Relaxed structures from a DFT study of monolayer GaS on a polar monolayer of CuBiP2S6; √3×√3 on 1×1 cells, rotated by 30°, the polar layer strained to fit

They can include metastable forms, forms that only their symmetry keeps from distorting, and reference structures, such as a clean host or a free molecule. Many lattices were held, and may come from another functional.

A free-standing sheet (1 Bi, 1 Cu, 2 P and 6 S atoms), relaxed in r2SCAN+rVV10:
10
Lattice="5.3645 -3.0972 0 5.3645 3.0972 0 0 0 18" pbc="T T F"
S 5.115 -1.178 7.267
S 1.787 -0.744 7.267
S 3.827 1.922 7.267
P 0 0 7.822
Bi 7.153 0 8.708
P 0 0 10.084
Cu 3.576 0 10.367
S 7.01 -2.066 10.735
S 9.013 0.91 10.735
S 5.435 1.156 10.735

A free-standing sheet (1 Bi, 1 Cu, 2 P and 6 S atoms), relaxed in rev-vdW-DF2:
10
Lattice="5.4006 -3.1181 0 5.4006 3.1181 0 0 0 18" pbc="T T F"
S 5.129 -1.179 7.26
S 1.815 -0.734 7.26
S 3.858 1.913 7.26
P 0 0 7.806
Bi 7.201 0 8.691
P 0 0 10.082
Cu 3.6 0 10.388
S 7.057 -2.063 10.741
S 9.059 0.908 10.741
S 5.486 1.156 10.741

A free-standing sheet (1 Bi, 1 Cu, 6 Ga, 2 P and 12 S atoms), loosely relaxed in rev-vdW-DF2:
22
Lattice="5.4006 -3.1181 0 5.4006 3.1181 0 0 0 26" pbc="T T F"
S 5.66 -1.208 7.098
S 9.017 -0.731 7.098
S 6.925 1.939 7.098
P 7.201 0 7.642
Bi 3.6 0 8.525
P 7.201 0 9.918
Cu 0 0 10.25
S 7.291 -1.961 10.579
S 5.457 0.902 10.579
S 8.854 1.059 10.579
S 3.604 -2.08 14.25
S 1.798 1.037 14.25
S 5.4 1.043 14.25
Ga 0 0 15.349
Ga 3.6 0 15.343
Ga 7.201 0 15.341
Ga 0 0 17.8
Ga 3.6 0 17.796
Ga 7.201 0 17.795
S 3.599 -2.078 18.89
S 1.801 1.04 18.89
S 5.401 1.038 18.89

A free-standing sheet (1 Bi, 1 Cu, 6 Ga, 2 P and 12 S atoms), loosely relaxed in rev-vdW-DF2:
22
Lattice="5.4006 -3.1181 0 5.4006 3.1181 0 0 0 26" pbc="T T F"
S 5.661 -1.21 7.376
S 9.018 -0.729 7.376
S 6.923 1.938 7.376
P 7.201 0 7.919
Bi 3.6 0 8.8
P 7.201 0 10.196
Cu 0 0 10.518
S 7.288 -1.966 10.852
S 5.455 0.907 10.852
S 8.859 1.058 10.852
S 1.798 -1.036 13.972
S 5.399 -1.043 13.972
S 3.605 2.079 13.972
Ga 3.6 -2.079 15.067
Ga 1.801 1.04 15.067
Ga 5.401 1.039 15.067
Ga 7.202 -2.077 17.52
Ga 5.402 1.037 17.52
Ga 8.999 1.04 17.52
S 1.799 -1.038 18.613
S 5.4 -1.041 18.613
S 3.602 2.079 18.613

A free-standing sheet (1 Bi, 1 Cu, 6 Ga, 2 P and 12 S atoms), loosely relaxed in rev-vdW-DF2:
22
Lattice="5.4006 -3.1181 0 5.4006 3.1181 0 0 0 26" pbc="T T F"
S 5.661 -1.21 7.376
S 9.019 -0.729 7.376
S 6.923 1.939 7.376
P 7.201 0 7.918
Bi 3.6 0 8.8
P 7.201 0 10.196
Cu 0 0 10.512
S 7.287 -1.966 10.852
S 5.455 0.908 10.852
S 8.86 1.058 10.852
S 1.794 -1.031 13.973
S 5.397 -1.049 13.973
S 3.611 2.08 13.973
Ga 0 0 15.082
Ga 3.6 0 15.064
Ga 7.201 0 15.055
Ga 0 0 17.53
Ga 3.6 0 17.518
Ga 7.201 0 17.513
S 5.402 -1.035 18.613
S 8.997 -1.04 18.613
S 7.204 2.075 18.613

A free-standing sheet (1 Bi, 1 Cu, 6 Ga, 2 P and 12 S atoms), loosely relaxed in rev-vdW-DF2:
22
Lattice="5.4006 -3.1181 0 5.4006 3.1181 0 0 0 26" pbc="T T F"
S 5.663 -1.212 7.357
S 9.019 -0.726 7.357
S 6.921 1.938 7.357
P 7.201 0 7.898
Bi 3.6 0 8.776
P 7.201 0 10.173
Cu 0 0 10.557
S 7.3 -1.962 10.835
S 5.452 0.895 10.835
S 8.85 1.067 10.835
S 0 0 13.979
S 3.6 0 13.981
S 7.201 0 14.002
Ga 3.603 -2.074 15.081
Ga 1.803 1.034 15.081
Ga 5.395 1.04 15.081
Ga 3.605 -2.078 17.535
Ga 1.799 1.034 17.535
Ga 5.397 1.043 17.535
S 0 0 18.634
S 3.6 0 18.63
S 7.201 0 18.619

A free-standing sheet (1 Bi, 1 Cu, 6 Ga, 2 P and 12 S atoms), loosely relaxed in rev-vdW-DF2:
22
Lattice="5.4006 -3.1181 0 5.4006 3.1181 0 0 0 26" pbc="T T F"
S 5.66 -1.208 7.099
S 9.017 -0.731 7.099
S 6.925 1.939 7.099
P 7.201 0 7.643
Bi 3.6 0 8.526
P 7.201 0 9.919
Cu 0 0 10.251
S 7.291 -1.961 10.581
S 5.457 0.902 10.581
S 8.854 1.059 10.581
S 3.601 -2.079 14.248
S 1.8 1.038 14.248
S 5.4 1.04 14.248
Ga 1.8 -1.04 15.343
Ga 5.401 -1.039 15.343
Ga 3.6 2.079 15.343
Ga 1.801 -1.04 17.796
Ga 5.401 -1.039 17.796
Ga 3.6 2.079 17.796
S 3.601 -2.079 18.889
S 1.8 1.039 18.889
S 5.401 1.04 18.889

A free-standing sheet (1 Bi, 1 Cu, 6 Ga, 2 P and 12 S atoms), relaxed in r2SCAN+rVV10:
22
Lattice="5.3645 -3.0972 0 5.3645 3.0972 0 0 0 26" pbc="T T F"
S 5.62 -1.182 7.368
S 8.943 -0.737 7.368
S 6.896 1.919 7.368
P 7.153 0 7.92
Bi 3.576 0 8.794
P 7.153 0 10.182
Cu 0 0 10.556
S 7.239 -1.941 10.834
S 5.429 0.896 10.834
S 8.791 1.045 10.834
S 0 0 14.01
S 3.576 0 14.016
S 7.153 0 14.039
Ga 1.789 -1.025 15.097
Ga 5.357 -1.035 15.097
Ga 3.582 2.06 15.097
Ga 1.786 -1.025 17.535
Ga 5.36 -1.038 17.535
Ga 3.584 2.063 17.535
S 0 0 18.621
S 3.576 0 18.614
S 7.153 0 18.6

A free-standing sheet (1 Bi, 1 Cu, 6 Ga, 2 P and 12 S atoms), loosely relaxed in rev-vdW-DF2:
22
Lattice="5.4006 -3.1181 0 5.4006 3.1181 0 0 0 26" pbc="T T F"
S 3.685 -1.963 7.374
S 1.859 0.908 7.374
S 5.258 1.054 7.374
Cu 7.201 0 7.733
P 3.6 0 8.031
Bi 0 0 9.424
P 3.6 0 10.31
S 8.728 -1.176 10.855
S 5.419 -0.735 10.855
S 7.456 1.911 10.855
S 7.192 -2.08 13.982
S 5.404 1.048 13.982
S 9.006 1.032 13.982
Ga 0 0 15.086
Ga 3.6 0 15.065
Ga 7.201 0 15.075
Ga 0 0 17.536
Ga 3.6 0 17.522
Ga 7.201 0 17.528
S 3.598 -2.076 18.622
S 1.804 1.04 18.622
S 5.399 1.036 18.622

A free-standing sheet (1 Bi, 1 Cu, 6 Ga, 2 P and 12 S atoms), loosely relaxed in rev-vdW-DF2:
22
Lattice="5.4006 -3.1181 0 5.4006 3.1181 0 0 0 26" pbc="T T F"
S 3.686 -1.963 7.093
S 1.858 0.907 7.093
S 5.257 1.056 7.093
Cu 7.201 0 7.447
P 3.6 0 7.752
Bi 0 0 9.145
P 3.6 0 10.029
S 8.724 -1.18 10.573
S 5.418 -0.729 10.573
S 7.461 1.909 10.573
S 1.799 -1.039 14.254
S 5.401 -1.04 14.254
S 3.601 2.08 14.254
Ga 3.6 -2.078 15.349
Ga 1.801 1.04 15.349
Ga 5.401 1.039 15.349
Ga 3.6 -2.078 17.802
Ga 1.801 1.039 17.802
Ga 5.4 1.039 17.802
S 1.8 -1.039 18.895
S 5.401 -1.04 18.895
S 3.601 2.079 18.895

A free-standing sheet (1 Bi, 1 Cu, 6 Ga, 2 P and 12 S atoms), loosely relaxed in rev-vdW-DF2:
22
Lattice="5.4006 -3.1181 0 5.4006 3.1181 0 0 0 26" pbc="T T F"
S 3.687 -1.963 7.36
S 1.857 0.907 7.36
S 5.258 1.056 7.36
Cu 7.201 0 7.714
P 3.6 0 8.015
Bi 0 0 9.413
P 3.6 0 10.292
S 8.718 -1.177 10.834
S 5.423 -0.725 10.834
S 7.462 1.903 10.834
S 0 0 13.977
S 3.6 0 14.02
S 7.201 0 14.003
Ga 5.404 -1.048 15.094
Ga 9.006 -1.032 15.094
Ga 7.192 2.08 15.094
Ga 5.403 -1.045 17.547
Ga 9.004 -1.035 17.547
Ga 7.195 2.079 17.547
S 3.6 0 18.631
S 7.201 0 18.639
S 0 0 18.65

A free-standing sheet (1 Bi, 1 Cu, 6 Ga, 2 P and 12 S atoms), loosely relaxed in rev-vdW-DF2:
22
Lattice="5.4006 -3.1181 0 5.4006 3.1181 0 0 0 26" pbc="T T F"
S 3.686 -1.963 7.09
S 1.858 0.907 7.09
S 5.257 1.056 7.09
Cu 7.201 0 7.444
P 3.6 0 7.748
Bi 0 0 9.14
P 3.6 0 10.026
S 8.724 -1.18 10.569
S 5.418 -0.729 10.569
S 7.461 1.909 10.569
S 5.402 -1.042 14.257
S 9.002 -1.037 14.257
S 7.198 2.079 14.257
Ga 3.6 0 15.348
Ga 0 0 15.355
Ga 7.201 0 15.352
Ga 0 0 17.807
Ga 3.6 0 17.803
Ga 7.201 0 17.805
S 1.801 -1.039 18.898
S 5.4 -1.038 18.898
S 3.6 2.078 18.898

A free-standing sheet (1 Bi, 1 Cu, 6 Ga, 2 P and 12 S atoms), loosely relaxed in rev-vdW-DF2:
22
Lattice="5.4006 -3.1181 0 5.4006 3.1181 0 0 0 26" pbc="T T F"
S 3.685 -1.963 7.365
S 1.859 0.908 7.365
S 5.258 1.054 7.365
Cu 7.201 0 7.723
P 3.6 0 8.021
Bi 0 0 9.415
P 3.6 0 10.301
S 8.727 -1.176 10.845
S 5.419 -0.734 10.845
S 7.456 1.91 10.845
S 7.196 -2.079 13.99
S 5.403 1.044 13.99
S 9.004 1.035 13.99
Ga 1.802 -1.04 15.084
Ga 5.4 -1.037 15.084
Ga 3.599 2.077 15.084
Ga 1.802 -1.039 17.537
Ga 5.4 -1.038 17.537
Ga 3.6 2.077 17.537
S 7.199 -2.079 18.63
S 5.401 1.041 18.63
S 9.002 1.038 18.63

A free-standing sheet (1 Bi, 1 Cu, 6 Ga, 2 P and 12 S atoms), relaxed in r2SCAN+rVV10:
22
Lattice="5.3645 -3.0972 0 5.3645 3.0972 0 0 0 26" pbc="T T F"
S 3.648 -1.942 7.369
S 1.859 0.909 7.369
S 5.223 1.033 7.369
Cu 7.153 0 7.743
P 3.576 0 8.016
Bi 0 0 9.399
P 3.576 0 10.277
S 8.68 -1.176 10.827
S 5.37 -0.734 10.827
S 7.408 1.911 10.827
S 0 0 14.012
S 7.153 0 14.04
S 3.576 0 14.059
Ga 7.14 -2.066 15.112
Ga 5.37 1.044 15.112
Ga 8.948 1.022 15.112
Ga 7.143 -2.066 17.55
Ga 5.369 1.042 17.55
Ga 8.947 1.024 17.55
S 0 0 18.642
S 3.576 0 18.613
S 7.153 0 18.624

A free-standing sheet (1 Bi, 1 Cu, 6 Ga, 2 P and 12 S atoms), relaxed in rev-vdW-DF2:
22
Lattice="5.4006 -3.1181 0 5.4006 3.1181 0 0 0 26" pbc="T T F"
S 5.662 -1.211 7.367
S 9.019 -0.727 7.367
S 6.921 1.938 7.367
P 7.201 0 7.91
Bi 3.6 0 8.785
P 7.201 0 10.187
Cu 0 0 10.576
S 7.301 -1.963 10.848
S 5.451 0.895 10.848
S 8.85 1.068 10.848
S 0 0 13.972
S 3.6 0 13.97
S 7.201 0 13.991
Ga 1.803 -1.034 15.071
Ga 5.395 -1.039 15.071
Ga 3.603 2.074 15.071
Ga 1.799 -1.034 17.524
Ga 5.397 -1.042 17.524
Ga 3.605 2.077 17.524
S 0 0 18.622
S 3.6 0 18.62
S 7.201 0 18.609

A free-standing sheet (1 Bi, 1 Cu, 6 Ga, 2 P and 12 S atoms), relaxed in rev-vdW-DF2:
22
Lattice="5.4006 -3.1181 0 5.4006 3.1181 0 0 0 26" pbc="T T F"
S 3.687 -1.964 7.374
S 1.856 0.907 7.374
S 5.258 1.057 7.374
Cu 7.201 0 7.729
P 3.6 0 8.028
Bi 0 0 9.428
P 3.6 0 10.305
S 8.717 -1.178 10.847
S 5.423 -0.724 10.847
S 7.463 1.902 10.847
S 0 0 13.963
S 3.6 0 14.012
S 7.201 0 13.993
Ga 7.189 -2.08 15.082
Ga 9.008 1.03 15.082
Ga 5.405 1.051 15.082
Ga 7.192 -2.08 17.535
Ga 5.404 1.048 17.535
Ga 9.007 1.032 17.535
S 0 0 18.643
S 3.6 0 18.615
S 7.201 0 18.626

A free-standing sheet (1 Bi, 1 Cu, 2 P and 6 S atoms), relaxed in optB86b-vdW:
10
Lattice="5.3879 -3.1107 0 5.3879 3.1107 0 0 0 18" pbc="T T F"
S 5.112 -1.173 7.261
S 1.816 -0.73 7.261
S 3.847 1.903 7.261
P 0 0 7.805
Bi 7.184 0 8.693
P 0 0 10.08
Cu 3.592 0 10.368
S 7.043 -2.056 10.741
S 9.035 0.906 10.741
S 5.474 1.15 10.741

A free-standing sheet (1 Bi, 1 Cu, 6 Ga, 2 P and 12 S atoms), relaxed in optB86b-vdW:
22
Lattice="5.3879 -3.1107 0 5.3879 3.1107 0 0 0 26" pbc="T T F"
S 5.648 -1.213 7.366
S 9.003 -0.724 7.366
S 6.902 1.937 7.366
P 7.184 0 7.908
Bi 3.592 0 8.785
P 7.184 0 10.184
Cu 0 0 10.552
S 7.285 -1.961 10.846
S 5.435 0.893 10.846
S 8.832 1.068 10.846
S 0 0 13.97
S 3.592 0 13.971
S 7.184 0 13.991
Ga 1.798 -1.032 15.073
Ga 5.382 -1.038 15.073
Ga 3.595 2.069 15.073
Ga 1.795 -1.032 17.523
Ga 5.384 -1.04 17.523
Ga 3.597 2.072 17.523
S 0 0 18.624
S 3.592 0 18.621
S 7.184 0 18.61

A free-standing sheet (1 Bi, 1 Cu, 6 Ga, 2 P and 12 S atoms), relaxed in optB86b-vdW:
22
Lattice="5.3879 -3.1107 0 5.3879 3.1107 0 0 0 26" pbc="T T F"
S 3.679 -1.962 7.373
S 1.849 0.905 7.373
S 5.247 1.057 7.373
Cu 7.184 0 7.751
P 3.592 0 8.029
Bi 0 0 9.425
P 3.592 0 10.304
S 8.693 -1.171 10.846
S 5.415 -0.721 10.846
S 7.444 1.892 10.846
S 0 0 13.961
S 3.592 0 14.012
S 7.184 0 13.994
Ga 7.171 -2.076 15.084
Ga 5.392 1.049 15.084
Ga 8.988 1.027 15.084
Ga 7.174 -2.075 17.533
Ga 5.391 1.046 17.533
Ga 8.986 1.029 17.533
S 0 0 18.645
S 3.592 0 18.616
S 7.184 0 18.626
